DFT results

r²SCAN on HSE06 geometries predicts that a Si_i center in zinc-blende Si0.5Ge0.5 (space group F-43m, cubic) (chemically ordered alloy, defect charge -1, total spin 1/2, approximate point group C1) (remark: the state is in doubt; probably depends on the cell's size) has a net unpaired spin on all germanium atoms combined of 0.45 electrons and a net unpaired spin on all silicon atoms combined of 0.55 electrons.